Simulation summary

* Cl substituting for Rh at the Σ3 (111)[1-10] symmetric tilt grain boundary in CsCl-type RhAl, one solute atom per 0.61 nm²: GGA-PBEsol (remark: not checked against measurements) segregation energy from a substitutional site in bulk RhAl (negative if bound) (most stable site) -1.78 eV
* cubic SiC (3C, F-43m) with 3.12% of the carbon atoms replaced by sulfur (1.5×10²¹ cm⁻³), periodic array of neutral dopants, at the undoped r2SCAN lattice, no spin-orbit coupling: r²SCAN (remark: the same calculation in HSE06 missed its lab check; the Fermi level is uncertain) Fermi level above the valence band edge 2.460 eV
* gas-phase ligand exchange Ta(N(CH3)2)5 + AlH(CH3)2 → TaH(N(CH3)2)4 + Al(N(CH3)2)(CH3)2: r2SCAN-D4//ωB97X-D3(BJ) (remark: not checked against measurements) reaction enthalpy at 298 K -31.4 kJ/mol
* Mo3Al (space group Pm-3n), Cr on Mo's site, rich limits set by the pure elements or spontaneous vacancies, ignoring other compounds: RPBE on r2SCAN geometries (remark: not checked against measurements) solution energy (Mo-rich, Cr from bulk Cr) 0.45 eV, solution energy (Al-rich, Cr from bulk Cr) 0.15 eV
* wurtzite aluminum nitride (space group #186), magnesium–titanium complex (MgAl–TiAl), in its lowest form at each charge: DD-r2SCAN (remark: not checked against measurements) relaxation volume (charge +1, Fermi level at the valence band top) 8.0 Å³, relaxation volume (charge +1, Fermi level at the conduction band bottom) 15.1 Å³, slope of the formation energy with tensile biaxial strain in the (001) plane (charge +1, Fermi level at the valence band top) -160 meV/%, slope of the formation energy with tensile strain under uniaxial stress along [100] (charge +1, Fermi level at the valence band top, minimum over orientations) -58 meV/%, slope of the formation energy with tensile strain under uniaxial stress along [100] (charge +1, Fermi level at the valence band top, maximum over orientations) -57 meV/%
* amorphous ZrO2 on amorphous Al2O3, O atom (bonded to 2 Al at 1.79 to 1.98 Å and 1 Zr at 2.04 Å; 4.8 Å from the defect's centre; 0.2 Å into the amorphous Al2O3 from the interface) at an O vacancy (charge 0; 0.9 Å into the amorphous Al2O3 from the interface) in a stack: HSE06 (remark: one small model of the interface; includes a wider rearrangement of the stack) intrinsic-atomic-orbital (IAO) charge of O (ground state) -0.84 e
* diffusion of the pair of substitutional O and a vacancy on N sites along the Σ11 (113)[1-10] symmetric tilt grain boundary in rock-salt TiN: GGA-PBEsol (remark: not checked against measurements) migration barrier (along [1-10]) 2.10 eV, migration barrier (along [33-2]) 2.77 eV, migration barrier in the easiest direction minus the bulk's -1.26 eV, migration barrier in the easiest direction minus the bulk's, plus the segregation energy -2.23 eV
* second intermediate in the aqueous cleavage of the Si-O bond of SiF-O at a corner of the prism Si6O9, on the edge between its two triangles, whose other corners bear H (a cluster model of SiO2) by HF, 3 further explicit waters, etchant at 1 mol/L, associative path; at this point: adduct: ωB97M-V/SMD//B3LYP-D4 Si-O Wiberg bond order (bond to the leaving group) 0.59, intrinsic atomic orbital charge on the central Si 1.91 e, intrinsic atomic orbital charge on the leaving O -1.01 e
* SiH4 adsorbed on Si-terminated PtSi(011) (axes b < a < c) precovered with 3.8 CH2CHCH2 per nm², 1.58 nm² cell: r2SCAN+rVV10//rev-vdW-DF2 (remark: the same calculation in rev-vdW-DF2 missed its lab check on clean surfaces) adsorption energy (negative if bound) -0.28 eV, change in adsorption energy from the clean surface (positive if weaker) -0.04 eV
* a 2-atom Sn cluster on bare GaAs(110), lowest form found, unreacted with the surface: GGA-PBEsol (remark: the same calculation in r2SCAN+rVV10 missed its lab check) binding energy per atom against isolated adatoms (positive if bound) 0.16 eV, energy to detach one atom as an isolated adatom 0.32 eV
* bond cleavage in CH3OH* to yield CH3O* and H* on Rh(111) with an acetylacetonate adlayer of 1.9 ligands nm⁻², 1.57 nm² cell, acac: acetylacetonate: RPBE//rev-vdW-DF2 (remark: the barrier may be too high, as the path starts above the reactants' lowest state; any barrier to entering the layer is left out) energy of the transition state relative to the gas-phase reactant 1.21 eV
* W(110) with its terrace covered by 5.3 Cl per nm², etch step *WOCl2 + *Cl → WOCl3(g) (the W is an adatom, and takes Cl from the terrace), 1.13 nm² cell: transition-state theory on r2SCAN+rVV10 (remark: not checked against measurements; a higher saddle may lie on the way; the products lie above the transition state; the saddle may be that of another motion) log10 of the rate constant of crossing the barrier in s⁻¹ (25 °C) 5.5, log10 of the rate constant of crossing the barrier in s⁻¹ (250 °C) 8.5, log10 of the rate constant of crossing the barrier in s⁻¹ (600 °C) 10.0